Calculated properties

MoCp(CO)2 adsorbed on Mo(111)
functional: RPBE//rev-vdW-DF2
remark: the same calculation in rev-vdW-DF2 missed its lab check
formation energy ΔE_f with respect to solid molybdenum and gaseous CH4, H2O and H2: 8.44 eV

RuO(acac)* on Ru(10-15), acac: acetylacetonate
functional: RPBE//rev-vdW-DF2
remark: the same calculation in rev-vdW-DF2 missed its lab check
formation energy ΔE_f with respect to solid ruthenium and gaseous CH4, H2O and H2: 5.66 eV

RhCl adsorbed on Rh(111) precovered with 3.0 Cl per nm², 1.01 nm² cell
functional: r²SCAN+rVV10//rev-vdW-DF2
remark: the same calculation in rev-vdW-DF2 missed its lab check on clean surfaces; the slab's lower magnetic state isn't used
formation energy with Rh(s), HCl(g) and H2(g) as reference states: 0.18 eV
change in adsorption energy relative to the clean surface (positive = weaker binding): 0.07 eV

N on O's site in amorphous In-Ga oxide (In:Ga = 1:1), at an O site originally bonded to In at 2.05 Å, In at 2.06 Å, In at 2.09 Å, Fermi level at the conduction band minimum, against ½N2 and ½O2
functional: HISS
remark: a learned potential made the glass; not checked against measurements, and a related check on crystals missed; a single hole may be bound too weakly; one site in one model
E^f (q = 0): 4.73 eV

O vacancy near the amorphous HfO2/amorphous InGa3Zn2O8 interface, a-HfO2 side, 0.2 Å from interface 1, local coordination 2 Hf + 1 In, Fermi level at the valence band maximum of a-InGa3Zn2O8, O2 molecule reference
functional: HISS
remark: one site in one model; not checked against measurements
defect formation energy E_f for q = 0: 4.37 eV

adsorbed Co(CH3CH(CH2)NC(CH3)NCH(CH3)CH3) on Co(0001)
functional: r²SCAN+rVV10//rev-vdW-DF2
remark: the same calculation in rev-vdW-DF2 missed its lab check; its magnetic state may differ from rev-vdW-DF2's
formation energy ΔE_f with respect to solid cobalt and gaseous CH4, NH3 and H2: 7.29 eV

holes self-trapped as a peroxide in the +2 charge state in amorphous indium zinc oxide (In:Zn atomic ratio 1:3), on atoms within a few Å of an O site at the VBM, initially bonded to Zn (1.93 Å), Zn (2.03 Å) and In (2.09 Å), E_F at the CBM, relative to the defect-free film
functional: DD-PBE0
remark: a learned potential made the glass; not checked against measurements, and a related check on crystals missed; one site in one model
E^f (q = +2): 2.21 eV

nitrogen incorporated in place of oxygen in an amorphous oxide of In, Ga and Zn in the atomic ratio 1:2:1, in place of an O atom that was bonded to Ga at 1.85 and 1.86 Å and In at 2.22 Å, Fermi level at the bottom of the conduction band, with 1/2 N2 and 1/2 O2 as references
functional: DFT (r2SCAN)
remark: a learned potential made the glass; not checked against measurements, and a related check on crystals missed; a single hole may be bound too weakly; one site in one model
E^f (q = 0): 4.53 eV

CNH2/β-Mo2N(001) (mixed Mo/N termination)
functional: optB88-vdW//rev-vdW-DF2
remark: the same calculation in rev-vdW-DF2 missed its lab check
E_form (ref. CH4(g), NH3(g), H2(g)): 0.45 eV

Al(N(CH3)2)Cp adsorbed on Al-terminated RuAl(100)
functional: rev-vdW-DF2
remark: this method missed its lab check
formation energy ΔE_f with respect to solid aluminum and gaseous CH4, NH3 and H2: 5.83 eV

interstitial Cl in amorphous In-Ga oxide (In:Ga = 1:5), at a site where it rests at charge -1 as a chloride ion, with Cl bonded to In at 2.54 Å, Ga at 2.66 Å, Fermi level at the conduction band minimum, against ½Cl2
functional: hybrid DFT (HSE06)
remark: a learned potential made the glass; not checked against measurements; one site in one model
E^f (q = -1): -0.65 eV

AlH(acac) adsorbed on Al/Co-terminated CoAl(110), acac: acetylacetonate
functional: optB88-vdW//rev-vdW-DF2
remark: the same calculation in rev-vdW-DF2 missed its lab check
formation energy ΔE_f with respect to solid aluminum and gaseous CH4, H2O and H2: 1.13 eV